Simulation summary

| crystal | symmetry | system | functional | electronic density of states at the Fermi energy, N(EF) [states/(eV atom)] |
|---|---|---|---|---|
| NiAl | Pm-3m | randomly placed Mg atoms on Al sites, 25.0 per 100 lattice sites, or 50% of the Al sites | LDA on PBEsol geometries | 0.49 |
| TiSi₂ (titanium disilicide) | Fddd, #70 | Ir randomly substituted for Ti, 9% of Ti sites, equivalent to 2.9 per 100 total lattice sites | r²SCAN on PBEsol geometries | 0.31 |